Calculated properties

Tl5F3Br2 [C2/m, No. 12] was studied in PET-MAD-S 1.6 (machine-learned potential), where its volume equals 28.8 Å³ per atom.